DFT results

MgPt6Ag (Fm-3m) was studied in HSE06 (remark: without LO-TO splitting), where its top zone-centre optical mode equals 262 cm⁻¹.

MoO3-II (#11) ((001) biaxial strain, ε_∥ = +4.5%, ε_⊥ = 0) was studied in rVV10, where its ΔE vs. the undeformed cell equals 32.71 meV/atom and its mean in-plane normal stress in the tension-positive convention equals 7.531 GPa.

CdInPSe (R3m) was studied in PBEsol, where its enthalpy of formation equals -0.37 eV/atom.

Within MACE-MPA-0 (machine-learned potential), LuAlSi2O7 (#5) is found to have a S-wave velocity of the polycrystalline material of 3.838 km s⁻¹ and a Debye temperature from elastic constants of 573.1 K.